Simulation summary

Crystal  Symmetry  Method  Result
La4RuSeS2  P2/m, #10  r2SCAN+rVV10  abs. cross section per particle volume (small sphere in water, 400–700 nm) 14 μm²/μm³; abs. cross section per particle volume (small sphere in water, 700–1350 nm) 8.9 μm²/μm³
Ba2Mg3Al  R-3m, #166  r²SCAN  spectral position of the reflectivity minimum 440 nm; reflectance at the dip minimum 50 %
BiAl2Se4  P4/nnc, #126  r2SCAN+rVV10  ⟨V_Bader⟩(Bi) 29.4 Å3; ⟨V_Bader⟩(Al) 6.1 Å3; ⟨V_Bader⟩(Se) 36.2 Å3
YCu2GaGe  P4/nmm, #129  r²SCAN  imaginary part of the interband dielectric function at 0.5 eV 58; imaginary part of the interband dielectric function at 0.75 eV 33; imaginary part of the interband dielectric function at 1 eV 25; imaginary part of the interband dielectric function at 1.25 eV 18; imaginary part of the interband dielectric function at 1.5 eV 12; imaginary part of the interband dielectric function at 2 eV 13
Ti2GeN  P63/mmc, #194  r²SCAN  avg. Im ε_inter for λ from 800 to 2500 nm 33
MnTiTe4  P2/m  r2SCAN+rVV10  Ti quadrupolar coupling magnitude 13.0 MHz; highest-frequency Ti NQR line 2.67 MHz
Tl3Mg2SbS6  C2/m, #12  r²SCAN  energy above the hull (EAH) 38 meV atom⁻¹; cohesive energy per atom 3.28 eV/atom; density 5.80 g/cm^3; ΔEf with SOC -0.747 eV/atom
V6O7F5  Pm  r2SCAN+U  formation enthalpy -2.76 eV/atom